Simulation summary

vacant O site with 2 additional H near the a-SiO2/a-InGaZnO4 interface (model #2), 3.2 Å into the amorphous InGaZnO4 from interface 1 by r2SCAN meta-GGA (remark: one site in one model; the passivant doesn't stay bonded at the defect; the defect moves or rebonds away from this site; its depth differs with its charge; this method missed its lab check) => O-H bond length, charge state +4 0.973 Å, oxygen–hydrogen harmonic stretching wavenumber, charge state +4 3615 cm^-1, anharmonic ν(O-H), q = +4 3414 cm^-1, harmonic vibrational frequency of the O-D stretch, charge +4 2632 cm^-1, anharmonic O-D stretching frequency, charge state +4 2525 cm^-1